Simulation summary

When Mn_Zn in wurtzite zinc(II) oxide (charge +1, 4 unpaired electrons, no free-carrier scattering, 1e20 defects/cm³) is calculated with HSE06 (partly with r2SCAN force constants) + T-matrix and Boltzmann transport (remark: the same calculation in r2SCAN missed its lab check on dopants that give free carriers; leaves out scattering by the defect's spin or reorientation; from a small supercell, whose images affect the defect strongly; the longest shear waves are probably too slow), the mean phonon-defect scattering rate at 0.5 THz (mass perturbation only) is 0.00028 ns⁻¹ and the mean phonon-defect scattering rate at 1 THz (mass perturbation only) is 0.0042 ns⁻¹.